DFT results

the reaction MoCp(CO)2(NO)* → Mo(cyclo[CCHCHCHCH])(CO)2(NO)* + H* on Mo(321) precovered with 10.8 NH per nm² (A = 1.67 nm²) was studied in r²SCAN+rVV10//rev-vdW-DF2 (remark: the same calculation in rev-vdW-DF2 missed its lab check on clean surfaces' barriers; the barrier may be far too high, as the path may not begin at the reactant's lowest pose), where its transition-state energy relative to the gas-phase reactant equals -0.85 eV.

An ordered monolayer of the sulfonic acid C4H10O3S (R-SO3H → RSO3* + H*, R = butyl, H* on a surface anion) on bare monoclinic ZrO2(-111) (2.25 molecules per nm², 1 per cell) was studied in BEEF-vdW on rev-vdW-DF2 geometries (remark: not checked against measurements), where its SAM formation energy per molecule vs the unfunctionalized surface and gas-phase precursor (negative if exothermic) equals -2.66 eV.

Within r²SCAN on HSE06 geometries, Fe replacing La (Fe_{La}) in hexagonal La2O3 (space group P-3m1) (charge +1, spin 3, about Cs symmetry, nucleus: La with 7 O at 2.33 to 2.71 Å, 3.38 Å from the atom with the most spin) (remark: hardly checked against measurements for such a metal; the isotropic part lacks core polarization) is found to have an isotropic HFCC for lanthanum-139 of 5.24 MHz and an anisotropic HF constant b of ¹³⁹La (defined by A∥ = a + 2b) of 0.65 MHz.

A Be-vacancy complex (V_{C}–Be_{C}) in diamond (C) (overall spin moment 1 μB when the defect charge is -1, 2 μB when it is -2) was studied in DD-r²SCAN, where its transition level ε(-/2-) measured from the VBM equals 2.68 eV and its transition level ε(-/2-) measured down from the CBM equals 2.90 eV.